SevenNet-0 (machine-learned potential) run on Ti3Cu5Al2 in P4/mmm finished: volume = 14.1 Å³ per atom
rev-vdW-DF2 run on SnPt2S3Se3 in No. 156 finished: volume = 21.2 Å³ per atom
SG4 run on Ta4IrCu3 in No. 47, +1.5% uniaxial strain parallel to [010] finished: volume = 14.9 Å³ per atom
SevenNet-0 (machine-learned potential) run on GdOCl in P4/nmm, +1.5% uniaxial strain along [001] finished: volume = 18.1 Å³ per atom
r²SCAN run on V4NO in No. 109 finished: volume = 10.7 Å³ per atom
r²SCAN run on Sn5Ge4Si7 in No. 6 finished: volume = 25.0 Å³ per atom
WC run on Mg5SnS4Te2 in No. 156 finished: volume = 27.5 Å³ per atom
HSE03 run on Y4CNS2 in No. 10, biaxially strained by +1.6% in the (001) plane finished: volume = 18.6 Å³ per atom